Simulation summary

We ran r2SCAN on a germanium dopant on a gallium site (next to 2 N) in Ga₃NAs₂ [C222₁] (substituted fraction x = 1/12) and found that its calculated widest gap near the Fermi level is 0.368 eV and its calculated gap between filled and empty levels is 0.000 eV.
We ran DD-RSH-CAM on a silver dopant on a zinc site (site 4 of 6) in MgZn₃S₂Se₂ [P3m1] (substituted fraction x = 1/18) and found that its calculated widest gap near the Fermi level is 2.330 eV and its calculated gap between filled and empty levels is 0.000 eV.
Experimentally, undoped Si3N4 (c (cubic), Fd-3m) has a band gap of 4.8 eV. We ran LDA on a sulfur dopant on a nitrogen site in willemite-II silicon nitride (substituted fraction x = 1/16) and found that its calculated widest gap near the Fermi level is 2.871 eV and its calculated gap between filled and empty levels is 0.000 eV.
We ran HSE06 on SrCa2TeO6 [R-3] and found that its calculated widest gap near the Fermi level is 5.215 eV and its calculated gap between filled and empty levels is 5.215 eV.
When Ni substituting for In (site 1 of 3) in In7Te10 [R32] (1 in 14) is calculated with HSE06 (remark: doubtful), the calculated widest gap near the Fermi level is 0.423 eV and the net spin moment of the cell is 1 μB.
When the neutral chromium vacancy in BaZnCr₂O₈ [R3̄] (36-atom supercell) is calculated with DD-r²SCANH, the calculated widest gap near the Fermi level is 4.303 eV, the calculated gap between filled and empty levels is 4.303 eV, the net spin moment of the cell is 6 μB and the largest spin moment on one atom is 1.563 μB.
We ran DD-RSH-CAM on a zinc dopant on a cadmium site in TlCdZrF₇ [Cmcm] (substituted fraction x = 1/4) and found that its calculated widest gap near the Fermi level is 8.401 eV and its calculated gap between filled and empty levels is 8.401 eV.
When a bismuth dopant on a tellurium site (site 1 of 3) in Mg₂Cd₂SeTe₃ [R3m] (substituted fraction x = 1/12) is calculated with r2SCAN (remark: doubtful: the moment doesn't fit the electron count, so bands are partly filled on this k-mesh), the calculated widest gap near the Fermi level is 0.794 eV and the calculated gap between filled and empty levels is 0.000 eV.
We ran HSE06 on the neutral boron vacancy (site 1 of 2) in Ga₂BP₃ [P3m1] (48-atom supercell) (remark: doubtful) and found that its calculated widest gap near the Fermi level is 0.246 eV and its net spin moment of the cell is 1 μB.
When YbCrO3 [Pnma] is calculated with PBEsol (remark: doubtful; 4f levels left out; 4f moments left out), the calculated widest gap near the Fermi level is 1.052 eV and the calculated gap between filled and empty levels is 1.052 eV.
We ran HSE06 on ScAg₅O₉ [P1] (two solute atoms far from each other) and found that its calculated widest gap near the Fermi level is 1.680 eV, its calculated gap between filled and empty levels is 1.680 eV and its interaction energy of the pair (negative for attraction) is -0.164 eV.
When Ag₂ZnSnTe₄ [I4̄2m] is calculated with HSE06, the calculated widest gap near the Fermi level is 0.414 eV and the calculated gap between filled and empty levels is 0.414 eV.